gas-phase reaction [In(NEtMe)]2 → 2 In(NEtMe) by ωB97M(2)//PBE0-D3(BJ) (remark: not checked against measurements) => dissociation enthalpy at 298 K 118.3 kJ mol⁻¹